## Cd2Si2AsP3(30-1) surface (space group C2, no. 5)
the study of adsorption in HSE06+D4 (starting from r²SCAN's structures) results
energy of adsorption of CO from the D4-corrected HSE06 hybrid functional: -0.47 eV